crystal & symmetry & theory & result \\
\hline
La4Cu4O4SeS3 & P4mm & r2SCAN meta-GGA & rms displacement at 298 K (Se, c) 0.096 Å; rms displacement at 298 K (Se, perpendicular to c) 0.089 Å; rms displacement at 298 K (S, c) 0.095 Å; rms displacement at 298 K (S, perpendicular to c) 0.097 Å \\
Ca2MgPtO6 & #14 & r2SCAN meta-GGA & rms displacement at 298 K (Pt, a) 0.055 Å; rms displacement at 298 K (Pt, b) 0.055 Å; rms displacement at 298 K (Pt, c) 0.054 Å; rms displacement at 298 K (O, a) 0.083 Å; rms displacement at 298 K (O, b) 0.083 Å; rms displacement at 298 K (O, c) 0.083 Å \\
ordered BaHf0.75Ti0.25O3 & #38 & r2SCAN meta-GGA & rms displacement at 298 K (Ti, a) 0.055 Å; rms displacement at 298 K (Ti, b) 0.076 Å; rms displacement at 298 K (Ti, c) 0.067 Å; rms displacement at 298 K (O, a) 0.087 Å; rms displacement at 298 K (O, b) 0.089 Å; rms displacement at 298 K (O, c) 0.089 Å \\
FeB4O7 & P21/m & r²SCAN+U & rms displacement at 298 K (Fe, a) 0.066 Å; rms displacement at 298 K (Fe, b) 0.064 Å; rms displacement at 298 K (Fe, c) 0.068 Å; rms displacement at 298 K (B, a) 0.059 Å; rms displacement at 298 K (B, b) 0.058 Å; rms displacement at 298 K (B, c) 0.059 Å \\
ordered ZrSe1.5S0.5 & #31 & r²SCAN+rVV10 & rms displacement at 298 K (S, a) 0.086 Å; rms displacement at 298 K (S, b) 0.093 Å; rms displacement at 298 K (S, c) 0.099 Å \\
ScTi2N2 & #71 & r2SCAN meta-GGA & rms displacement at 298 K (Sc, a) 0.055 Å; rms displacement at 298 K (Sc, b) 0.075 Å; rms displacement at 298 K (Sc, c) 0.054 Å; rms displacement at 298 K (Ti, a) 0.056 Å; rms displacement at 298 K (Ti, b) 0.050 Å; rms displacement at 298 K (Ti, c) 0.060 Å \\
Rb2Mn(SO4)2·6H2O & #14 & r²SCAN+U & rms displacement at 298 K (Rb, a) 0.171 Å; rms displacement at 298 K (Rb, b) 0.169 Å; rms displacement at 298 K (Rb, c) 0.170 Å; rms displacement at 298 K (Mn, a) 0.141 Å; rms displacement at 298 K (Mn, b) 0.136 Å; rms displacement at 298 K (Mn, c) 0.133 Å \\
SrCoAs2O7 & P21/c & r²SCAN+U & rms displacement at 298 K (As, a) 0.074 Å; rms displacement at 298 K (As, b) 0.079 Å; rms displacement at 298 K (As, c) 0.076 Å; rms displacement at 298 K (O, a) 0.102 Å; rms displacement at 298 K (O, b) 0.102 Å; rms displacement at 298 K (O, c) 0.100 Å \\